Simulation summary

HF adsorbed on Mo(111) was studied in optB88-vdW//rev-vdW-DF2 (remark: the same calculation in rev-vdW-DF2 missed its lab check on binding energies), where its ΔG of adsorption at 200 °C and a pressure of 10 Pa, harmonic adsorbate model equals 0.45 eV, its ΔG of adsorption at 300 °C and a pressure of 10 Pa, harmonic adsorbate model equals 0.65 eV and its ΔG of adsorption at 400 °C and a pressure of 10 Pa, harmonic adsorbate model equals 0.85 eV.
the reactant complex of the gas-phase reaction MoO2Br2 + Si(OH)(CH3)(OSiH3)2 → MoO2(OSi(CH3)(OSiH3)2)Br + HBr (singlet; second reactant: a molecular model of a silanol beside a methyl; surface modeled: a low-k organosilicate) was studied in ωB97M-V//ωB97X-D3(BJ) (remark: not checked against measurements), where its ΔH_298 with respect to the isolated reactants equals -48.7 kJ/mol.